strontium cobalt fluoride Sr5Co3F19 in Cc
functional: r2SCAN+U
average volume per atom: 13.6 Å^3/atom

zinc hexafluorotitanate (ZnTiF6) in R-3, Ti-site Nb
functional: r2SCAN with HSE06 band edges
remark: further charges may be stable
(0/+) defect level below the bottom of the conduction band: 1.02 eV

CrIrO4 in I41md
functional: r2SCAN+U
magnitude of the Ir quadrupole coupling constant: 446 MHz
highest-frequency Ir NQR line: 227 MHz

MgHg4S5 in I-4m2
functional: HSE06 + SOC
undoped a-axis Seebeck coefficient at 600 K: -562 μV/K
undoped a-axis Seebeck coefficient at 900 K: -366 μV/K
intrinsic Seebeck coefficient along the c axis at 600 K: -744 μV/K
intrinsic Seebeck coefficient along the c axis at 900 K: -508 μV/K

Fm-3m Ca(110) on P3121 GeO2(10-10)
functional: r2SCAN+rVV10 with HSE06 band edges
remark: this method failed a lab check: a barrier's change between two metals on one substrate
electron barrier height: 0.03 eV
hole barrier height: 5.40 eV

MnP-type FeAs in Pnma
functional: r2SCAN + SOC
orbital magnetic moment of iron with spins along the a axis: 0.055 μB

h-BN in P63/mmc, Ru on B's site
functional: r2SCAN+rVV10 with HSE06 band edges
(3−/2−) defect level below the bottom of the conduction band: 0.03 eV

magnesium aluminum vanadium oxide MgAl4VO8 in R3m
functional: r2SCAN + SOC
MAE per unit volume: -0.063 MJ/m³
magnetocrystalline anisotropy (MCA): -0.052 meV per magnetic atom

PtS-type platinum monoxide
functional: HSE06 + SOC
σaa/τ at zero doping and T = 600 K: 0.00092 ×10¹⁸ per Ω m s
σaa/τ at zero doping and T = 900 K: 0.038 ×10¹⁸ per Ω m s
undoped electrical conductivity over relaxation time along the c axis at 600 K: 0.00041 ×10¹⁸ per Ω m s
undoped electrical conductivity over relaxation time along the c axis at 900 K: 0.019 ×10¹⁸ per Ω m s

Ni-Rh-Ir-Pt compound Ni2Rh2IrPt2 in C2/m
functional: r2SCAN meta-GGA
electric field gradient Vzz at Ir: -3.05 ×10²¹ V/m²
EFG asymmetry parameter η at the Ir site: 0.84
magnitude of the Ir quadrupole coupling constant: 60.1 MHz
highest-frequency Ir NQR line: 33.4 MHz
electric field gradient Vzz at Pt: 2.92 ×10²¹ V/m²
EFG asymmetry parameter η at the Pt site: 0.70

MnPd5Ga in P4/mmm
functional: r2SCAN + SOC
MAE per unit volume: -0.047 MJ/m³
magnetocrystalline anisotropy (MCA): -0.032 meV per magnetic atom

Zr6MnAu2 in P-62m, 197Au Mössbauer spectrum
functional: r2SCAN meta-GGA
Mössbauer quadrupole splitting of gold: 3.25 mm/s
electric field gradient Vzz at Au: 30.7 ×10²¹ V/m²
EFG asymmetry parameter η at the Au site: 0.00

Ba2InGaO5 in Imma, La on Ba's site, in the growth that favours it most
functional: r2SCAN with HSE06 band edges
remark: further charges may be stable
E_f(q = +1, EF = E_VBM): -1.70 eV
E_f(q = 0, EF = E_VBM): 1.19 eV

Ba2SeS in R-3m, S-site Cl, in the growth that favours it most
functional: r2SCAN+rVV10 with HSE06 band edges
remark: further charges may be stable
E_form (EF at midgap): -1.32 eV

V-Co-Ni compound VCoNi2 in I-4m2
functional: r2SCAN meta-GGA
spin-wave exchange stiffness D: 964 meV Å²
exchange constant A: 6.2 pJ/m

barium pentatitanate (BaTi5O11) in P21/c, Ti-site Mn, site 4e at 0.49 0.17 0.07
functional: HSE06 hybrid DFT
remark: further charges may be stable
luminescence band width at 300 K for capture of a hole by the defect with charge -1: 0.77 eV

hexagonal perovskite Ba5Ta4O15, O-site Cl, site 6i at 0.16 0.84 0.39, in the growth that favours it most
functional: r2SCAN with HSE06 band edges
remark: further charges may be stable
E_form (EF at midgap): 0.30 eV

Mn-Rh-Ir compound MnRh5Ir2 in I4/mmm
functional: r2SCAN + SOC
Mn orbital magnetic moment (spin quantization axis along c): 0.023 μB
Ir orbital magnetic moment (spin quantization axis along c): 0.028 μB
orbital magnetic moment of manganese with spins along the a axis: 0.022 μB
orbital magnetic moment of iridium with spins along the a axis: 0.022 μB

VWRuPt in Pmmm
functional: r2SCAN meta-GGA
electric field gradient Vzz at Ru: 1.26 ×10²¹ V/m²
EFG asymmetry parameter η at the Ru site: 0.66
magnitude of the Ru quadrupole coupling constant: 14.0 MHz
highest-frequency Ru NQR line: 3.92 MHz
electric field gradient Vzz at Pt: -4.84 ×10²¹ V/m²
EFG asymmetry parameter η at the Pt site: 0.11

Ra2AmTaO6 in R-3
functional: r2SCAN meta-GGA
CBM effective mass: 3.70 mₑ

Cd5Te4S in R3m
functional: HSE06 + SOC
S (undoped, τ ∝ 1/DOS, 600 K): -670 μV/K
S (undoped, τ ∝ 1/DOS, 900 K): -463 μV/K

amorphous Si–N–O (40 at.% Si, 40 at.% N and 20 at.% O), vacant O site, mean over sites
functional: HSE06 hybrid DFT
remark: this method missed its lab check in oxides; a learned potential made the glass; only 5 of 12 sites gave a value
vertical (Franck–Condon) 0 → +1 transition level above the VBM: -0.26 eV
vertical transition level (0 → +1), depth below the conduction band minimum: 4.92 eV

SrFe2Ga9 in P6/mmm
functional: r2SCAN + SOC
MAE per unit volume: 0.050 MJ/m³
magnetocrystalline anisotropy (MCA): 0.032 meV per magnetic atom

C10H16Br3HgN in P-1
functional: r2SCAN+rVV10
electric field gradient Vzz at Hg: 30.4 ×10²¹ V/m²
EFG asymmetry parameter η at the Hg site: 0.60